According to r2SCAN, tetragonal La2Ni3OsSi4 (space group P-4m2) has a resistivity–mean free path product along the worst axis of 92.6 ×10⁻¹⁶ Ω m².